First-principles data

Crystal, Space group, Case, Method, Remark, Result
LiVTe2, P6_3/mmc, -, PBEsol+DMFT, -, largest lasting moment of a d shell in the paramagnet 0.721 μB; largest instantaneous moment of a d shell 2.176 μB
Pt3SSe5, P31m, +1.5% uniaxial strain along [11-20], HSE06+D3(BJ), doubtful: it relaxed to a cell whose proportions differ from the given one's by over 8%, volume 18.8 Å³/atom
TaCo3, Pmmn, -, HSE, -, magnetic moment 1.01 μB/atom
BiGaSeO6, P312, lattice fixed to that of BiGaTeO6, PET-OMAD-S+D3(BJ) (machine-learned potential), -, elastic constant C44 56.19 GPa; Poisson's ratio (Hill average) 0.265; longitudinal speed of sound in a polycrystal 5.157 km/s; transverse speed of sound in a polycrystal 2.916 km/s; elastic Debye temperature 411.8 K